Calculated properties

TASK on r²SCAN geometries gives ZnO:Ce (P63mc, [Ce] = 1.2×10²¹ cm⁻³, 2.78% of Zn sites) (periodic array of neutral dopants, at the undoped r2SCAN lattice, site symmetry m, no spin-orbit coupling) (remark: the same calculation in HSE06 missed its lab check; another form is close in energy, and other methods may prefer it) an optical effective mass along the c axis (undoped host, rigid bands, same electron concentration) of 0.447 m0 and a m_opt,⊥c (undoped host, RBA, matched electron concentration) of 0.467 m0.
harmonic transition-state theory on rev-vdW-DF2 gives the reaction N2H4* → 2 NH2* on Ru(10-15) precovered with 0.6 cymene per nm² (1.69 nm² cell, cymene: p-cymene) (remark: this method missed its lab check on clean surfaces' barriers; the search may have missed a lower arrangement of the layer) a lg(k_fwd/s⁻¹) at 200 °C of 8.9, a lg(k_fwd/s⁻¹) at 300 °C of 9.7, a lg(k_fwd/s⁻¹) at 400 °C of 10.3 and a log10 k_b (s⁻¹ per site, unit coverages) at 300 °C of -13.0.
r2SCAN predicts that an O atom (bonded to 2 Ga and 1 Zn; to 3 Ga and 1 Zn without the defect; 3.05 Å from the defect) at an O vacancy (charge 0; the missing O was bonded to 2 Ga and 1 Zn; nearest metals Ga at 1.2 Å, Ga at 1.7 Å, Zn at 2.7 Å, Ga at 3.1 Å and Zn at 3.3 Å) in amorphous ternary oxide containing gallium and zinc in a mole ratio of 1 to 1 (remark: not checked against measurements; a learned potential made the glass; with the core hole its sign may differ) has a ΔE_B(O 1s, initial state) with respect to the pristine-film O average of -0.08 eV and an O 1s BE shift (initial state only, same atom, defective minus pristine) of -0.41 eV.
LAK on r²SCAN geometries predicts that a Zn atom (bonded to 4 O at 1.96 to 2.03 Å) in amorphous Ga-Zn oxide (Ga:Zn = 1:5) (defect-free, quenched sample 5) (remark: such values missed their lab check; a learned potential made the glass) has a ⁶⁷Zn quadrupolar coupling constant C_Q of 17.1 MHz.
HSE06 ΔSCF on r²SCAN+rVV10 geometries gives a surface Hf atom (bonded to 6 O, and to O of the adsorbate; 1.9 Å below the adsorbate-free surface's top heavy atom; one of 2 alike) beside the adsorbed product of the step W(CO)6 → W(CO)5* + CO on hydroxyl-covered monoclinic HfO2(-111) with OH densities of 2.3 nm⁻² (terminal) and 2.3 nm⁻² (bridging) (coverage 0.76 per nm²) (remark: its lab check passed, but had no case like this; its calibration, in a metal, may not carry over; the product may have lower forms; less sure for a transition metal in a compound) an E_B(Hf 4f7/2) (adsorbate-free surface E_vac = 0, calibrated to one experimental line) of 21.50 eV.
PBEsol on r²SCAN geometries predicts that an extra B atom in amorphous Ru50Zr50 (relaxed from the largest voids, mean over sites) (remark: the same calculation in r2SCAN missed its lab check; a learned potential made the glass; single hops understate the barrier to diffusion) has an E_m of the easiest single hop of 0.75 eV.
HSE06 gives Al on Zr's site near the interface of amorphous ZrO2 on amorphous Al2O3 (1.3 Å into the amorphous ZrO2 from interface 1, at a site bonded to 7 O) (remark: one site in one model; a metastable level; not converged with the cell's size; this method missed its lab check; includes rebonding) a vertical trap level E_T − E_V(a-ZrO2) for charge 0 → -1 of 3.14 eV, a reorganisation energy released in charge state -1 after vertical charge transition from 0 of 2.11 eV and a ΔQ = (Σ m_i ΔR_i²)^½ between charge states 0 and -1 of 16.8 amu^½ Å.
HISS gives substitutional Pb on the Ga site in β-Ga2O3 (C2/m, #12) (on the Ga site with 6 O neighbours at a mean 2.00 Å, net spin 1 μB at charge 0 and 0 μB at charge -1) (remark: one charge is never the lowest (negative U); this method missed its lab check) an acceptor ionization energy (−1/0) of 3.94 eV and a (−1/0) acceptor level below the conduction band of 1.45 eV.
HSE06 on r²SCAN geometries gives an O atom (bonded to 1 In and 2 Ga; 3.92 Å from the defect) at an O vacancy with one H 2.9 Å away (charge -1; as H on metal; the missing O was bonded to 2 In and 2 Ga; the metals nearest to the vacant site are Zn at 0.9 Å, In at 2.2 Å, In at 2.4 Å, Ga at 2.6 Å and Zn at 3.4 Å) in a-InGaZnO (In:Ga:Zn = 2:3:1) (remark: such values missed their lab check; a learned potential made the glass; metals trap two of the electrons, and in HSE06 such forms are almost never as stable as charge +1) an electric quadrupole coupling constant C_Q of the O-17 nucleus of 4.73 MHz.
PBEsol on r²SCAN geometries gives copper impurity atoms dissolved in NbAl3 (I4/mmm, #139) (rich limits set by the pure elements or spontaneous vacancies, ignoring other compounds) (remark: the same calculation in r2SCAN missed its lab check) a Nb-rich equilibrium activation enthalpy of diffusion via V_Al, with its most stable site as the zero of energy of 3.39 eV and an activation energy for Al-vacancy-mediated diffusion at equilibrium under Al-rich conditions, referenced to the most stable site of 3.97 eV.
LAK on r²SCAN geometries predicts that an O atom (bonded to 2 In and 1 Zn; 3.59 Å from the defect) at an O vacancy with one H 2.3 Å away (charge -1; as H on metal; the missing O was bonded to 3 In; the metals nearest to the vacant site are In at 1.5 Å, In at 1.9 Å, In at 2.3 Å, In at 3.1 Å and In at 3.5 Å) in amorphous In-Ga-Zn oxide (In:Ga:Zn = 10:1:1) (remark: such values missed their lab check; a learned potential made the glass; it may ionize in a larger cell; metals trap two of the electrons, and in HSE06 such forms are almost never as stable as charge +1) has an electric quadrupole coupling constant C_Q of the O-17 nucleus of 3.55 MHz.
r2SCAN gives a Ge dangling bond (backed by three Si) with N in place of the Ge near the interface of SiO2 on relaxed Si0.75Ge0.25(001) (0.6 Å into the Si0.75Ge0.25 from interface 2) (remark: one site in one model; shallow levels aren't counted) a lowest-energy charge state over the entire Si0.75Ge0.25 bandgap of 0.00 e.
r²SCAN + Kubo-Greenwood on PBEsol geometries gives amorphous Ni5Al3 (melt-quenched, begun with parallel moments, atoms at rest, two spin channels in parallel) (remark: the same calculation in PBEsol missed its lab check on glasses; spin mixing could raise it; this functional tends to overestimate metals' moments; a learned potential made the glass) a residual (temperature-independent) part of the resistivity of 90.9 μΩ-cm.
HSE06-D3(BJ)//r²SCAN+rVV10 predicts that the etch step (*Ge)2(*GeH)Ge(OH) + H2O(g) + H2O(g) → (*Ge)(*GeH)Ge(OH)2 + *GeH + H2O(g) (H2O breaking the Ge-Ge back bond, with a second H2O as the proton's relay) on Ge(100)-(2×1), with one OH and one H on each dimer, and every OH on the same side of the row (at the Ge that starts bonded to O at 1.80, Ge at 2.44, Ge at 2.45 and Ge at 2.52 Å, whose 2.45 Å bond breaks, 1.28 nm² cell) (remark: its k-points omit Γ, so the gap may be too wide) has a calculated pre-reaction bandgap of the thin slab with surface states of 1.77 eV, a highest occupied level of the slab relative to the vacuum level before reaction of -5.31 eV, a slab LUMO energy vs. vacuum before the reaction step of -3.54 eV, a calculated electronic gap of the thin slab model at the TS geometry, counting surface states of 1.66 eV, a calculated electronic gap of the thin product slab (surface states included, no gas-phase products present) of 1.77 eV and a vacuum-referenced energy of the slab's highest occupied state after reaction and desorption of any volatile product of -5.35 eV.
RPBE gives a single Ru adatom on Ta(110) with Pb in a quarter of its top layer (remark: not checked against measurements; the added element's arrangement is assumed) an energy barrier for the exchange mechanism with a surface atom of 0.709 eV.
a mean-field microkinetic model on optB88-vdW//rev-vdW-DF2 (worse than guessing on published processes) predicts that thermal ALD of TiN on N/Ti-terminated TiN(100) from Ti(N(CH3)2)2Cl2, then NH3 (doses: 10 Pa for 2 s then 100 Pa for 10 s, with 5 s purges) (remark: this model missed its lab check; the model lacks some of a nitride's states, so a lack of growth may be false; growth from the precursor alone may be false; the model has no sink for the precursor's carbon, so any that stays limits growth; no growth of TiN; that may be false, as this functional puts deposition too far uphill) has a net GPC (N, 400 °C) of 0.065 atoms/nm² and a net GPC (Ti, 400 °C) of 0.065 atoms/nm².
HSE06 predicts that a pair made of substitutional Ge on the Y site and substitutional Ge on the Y site in cubic Y2O3 (Ia-3, #206) (charge +1, spin 1/2, on the Y site with 6 O at a mean 2.28 Å and the Y site with 6 O at a mean 2.28 Å, about C1 symmetry, nucleus: Ge with 4 O at 1.77 to 1.81 Å, part of the defect, 3.89 Å from the atom with the most spin) (remark: this charge is never the stable one) has a germanium-73 quadrupole coupling constant (QCC) of 29.0 MHz, a quadrupolar asymmetry parameter η_Q of 0.09 and a N↑ − N↓ in the atom's Voronoi cell of 0.001 electrons.
PBEsol predicts that the band of the torsion of OH bonded to Hf (one mode per cell) at the reacting site before the step Hf-O-H* + GaMe3 → Hf-O-GaMe2* + CH4 (earlier: HfCl4 binds at O-H and loses Cl as HCl, then H2O replaces the grafted group's Cl with OH, releasing HCl (three times)) on OH-terminated α-cristobalite SiO2(101) with 4.9 single Si-OH groups per nm² (1.6 nm² cell) (remark: not checked against measurements; less sure, as it couples to atoms that were held; rough, from few k-points) has an IR band intensity per simulation cell (sum over both field directions parallel to the surface) of 9.2 km/mol.
HSE06 predicts that a pair made of substitutional C on the O site and substitutional F on the O site in HfZrO4 (Pc, #7) (polar orthorhombic phase, Hf and Zr in alternate (001) planes, charge -2, spin 1/2, on the O site with 1 Hf and 2 Zr at a mean 2.11 Å and the O site with 2 Hf and 2 Zr at a mean 2.19 Å, about C1 symmetry, nucleus: Zr with 7 O at 2.08 to 2.22 Å, 3.31 Å from the atom with the most spin) (remark: hardly checked against measurements for such a metal; much of the isotropic part may be the PAW potential's error; the isotropic part is numerically unsure by about 3 MHz; the orbital term is left out, and may be large; the isotropic part lacks core polarization) has an isotropic component of the ⁹¹Zr hyperfine tensor of 21.6 MHz.
DD-PBE0 on HSE06 geometries predicts that Ca on Ga's site next to P on N's site in wurtzite GaN (P63mc) (charge 0, spin 1/2, about C3v symmetry, nucleus: N with 3 Ga at 1.88 to 1.91 Å and 1 Ca at 2.18 Å, 3.56 Å from the atom with the most spin, mean of 3 alike) has a ¹⁴N isotropic hyperfine coupling constant of 0.91 MHz, a nitrogen-14 anisotropic hyperfine parameter (A∥ − a)/2 of 1.00 MHz, a ¹⁴N NQCC of -2.93 MHz and a N↑ − N↓ in the atom's Voronoi cell of 0.017 electrons.
HISS predicts that N-decorated O vacancy near the interface of amorphous La2O3 on amorphous HfO2 (0.5 Å into the amorphous HfO2 from interface 1) (remark: one site in one model; a lower structure may be missing; includes a wider rearrangement of the stack; not checked against measurements) has a nitrogen binding energy (positive when bound, relative to the free atom) for a charge-conserving reaction at q = +2 of 1.90 eV and an energy released on binding a free N atom, with the Fermi level at the valence-band maximum of amorphous La2O3 of 8.63 eV.
PW6B95-D3(BJ)//ωB97X-D3(BJ) predicts that the gas-phase ligand exchange Sc(Me-amd)Cp2 + SiH3N(CH3)2 → Sc(N(CH3)2)Cp2 + SiH3N(C(CH3)(NCH3))(CH3) (Me-amd: N,N'-dimethylacetamidinate) (remark: not checked against measurements) has an enthalpy of reaction at 298 K of 106.8 kJ/mol.
ωB97M-V/C-PCM//B3LYP-D4 predicts that Si–Si bond scission by OH⁻ in water for the silicon model cluster SiH(SiH3)2–SiH3 (3 further explicit waters, etchant at 1 mol/L, associative path) (remark: this method missed its lab check) has an effective activation Gibbs energy at 25 °C (maximum rise above the lowest preceding minimum, reactants included) of 48.9 kJ/mol and a base-10 logarithm of the per-bond Eyring rate in s⁻¹ at 25 °C and an etchant concentration of 1 mol L⁻¹ of 4.2.
binary-encounter-Bethe (BEB) theory on G0W0 levels//ωB97X-D3(BJ) predicts that gaseous AlMe(AsH3) (name: (arsine)(methyl)aluminium) (remark: not checked against measurements) has a total electron-impact ionization cross section at 8 eV of 0.284 Å², a total electron-impact ionization cross section at 10 eV of 1.16 Å², a total electron-impact ionization cross section at 12 eV of 2.17 Å², a total electron-impact ionization cross section at 15 eV of 4.18 Å², a total electron-impact ionization cross section at 20 eV of 7.47 Å² and a total electron-impact ionization cross section at 30 eV of 11.2 Å².